Calculated properties

Crystal	Space group	Case	Theory	Remark	Result
ZnHgSeTe	R3m, No. 160	+2% strain along [112̄0], no Poisson relaxation	Stillinger-Weber (force field)	-	ΔE vs. the undeformed cell 2.737 meV/atom; uniaxial stress (+ tensile, − compressive) 1.580 GPa
CrLaGe₃	P6₃/mmc, No. 194	(112̄0) in-plane biaxial strain of +3%	PET-OMat-S (machine-learned potential)	-	ΔE vs. the undeformed cell 16.95 meV/atom; average in-plane stress (σ_xx + σ_yy)/2 (tensile > 0) 4.481 GPa
Fe₇Mn	P2/m, No. 10	under biaxial strain of +3% in the (001) plane, other dimensions fixed	PET-OMat-S (machine-learned potential)	-	ΔE vs. the undeformed cell 21.63 meV/atom; average in-plane stress (σ_xx + σ_yy)/2 (tensile > 0) 9.813 GPa
ferroelectric orthorhombic ZrO₂	-	(001) in-plane biaxial strain of -0.5%	DFT (PBEsol)	-	ΔE vs. the undeformed cell 0.919 meV/atom; average in-plane stress (σ_xx + σ_yy)/2 (tensile > 0) -2.280 GPa
Sc₂ZnO₄	Fd3̄m, No. 227	under biaxial strain of +2% in the (001) plane, other dimensions fixed	PET-OMAD-S (machine-learned potential)	-	ΔE vs. the undeformed cell 9.873 meV/atom; average in-plane stress (σ_xx + σ_yy)/2 (tensile > 0) 6.451 GPa
Sn2GeSiO8	C2	-1.5% uniaxial strain along [100]	RPBE	-	ΔE vs. the undeformed cell 0.213 meV/atom; uniaxial stress (+ tensile, − compressive) -0.249 GPa
Pt₂PdFe	Pmmm, No. 47	applied [010]–[100] shear of +0.75%	MACE-MPA-0 (machine-learned potential)	-	ΔE vs. the undeformed cell 0.299 meV/atom; shearing stress (τ) 0.857 GPa
NiNaSe₂	C2/c, No. 15	under biaxial strain of +2% in the (001) plane, other dimensions fixed	PET-OMat-S (machine-learned potential)	doubtful: it relaxed to a cell whose proportions differ from the given one's by over 8%	ΔE vs. the undeformed cell 4.103 meV/atom; average in-plane stress (σ_xx + σ_yy)/2 (tensile > 0) 1.365 GPa
D023 Al₃Zr	I4/mmm, No. 139	(001) in-plane biaxial strain of -2%	SevenNet-l3i5 (machine-learned potential)	-	ΔE vs. the undeformed cell 7.334 meV/atom; average in-plane stress (σ_xx + σ_yy)/2 (tensile > 0) -3.555 GPa
Al₃NiPt	P3m1, No. 156	uniaxial strain ε = +0.8% along [11̄00]	MACE-MPA-0 (machine-learned potential)	-	ΔE vs. the undeformed cell 0.516 meV/atom; uniaxial stress (+ tensile, − compressive) 1.364 GPa
Ti5CN4	R-3m	-3% biaxial strain in the (11-20) plane, other dimensions held	PET-OMat-S (machine-learned potential)	-	ΔE vs. the undeformed cell 37.73 meV/atom; average in-plane stress (σ_xx + σ_yy)/2 (tensile > 0) -22.13 GPa
In₂Ga₂Sr	Imm2, No. 44	(010) in-plane biaxial strain of -2.4%	SevenNet-l3i5 (machine-learned potential)	-	ΔE vs. the undeformed cell 3.282 meV/atom; average in-plane stress (σ_xx + σ_yy)/2 (tensile > 0) -0.889 GPa